| compound | symmetry | case | theory | remark | principal value of A(⁶⁹Ga) closest to zero [MHz] | intermediate-magnitude principal value of the ⁶⁹Ga hyperfine tensor [MHz] | principal value of A(⁶⁹Ga) with the greatest magnitude [MHz] |
|---|---|---|---|---|---|---|---|
| wurtzite GaN | P6_3mc | Sc–Li complex (ScGa–LiGa), charge -1, spin 1/2, about C1 symmetry, nucleus: Ga with 4 N at 1.92 to 1.95 Å, 1.95 Å from the atom with the most spin | HSE06 hybrid DFT | the isotropic part lacks core polarization | -87.9 | -94.9 | -97.4 |
| beta-Ga2O3 | - | Zn–Al complex (ZnGa–AlGa), charge 0, spin 1/2, on the Ga site with 4 O at a mean 1.84 Å and the Ga site with 6 O at a mean 2.00 Å, about C1 symmetry, nucleus: Ga with 6 O at 1.93 to 2.09 Å, 3.43 Å from the atom with the most spin | HSE06 hybrid DFT | the isotropic part lacks core polarization | -15.0 | -16.1 | -16.3 |
| zinc blende GaP | - | Ga-site Ta (TaGa), charge 0, spin 1, about Td symmetry, nucleus: Ga with 4 P at 2.35 to 2.37 Å, 3.89 Å from the atom with the most spin, mean of 12 alike | HSE06 hybrid DFT | the isotropic part lacks core polarization | 80.5 | 80.6 | 89.1 |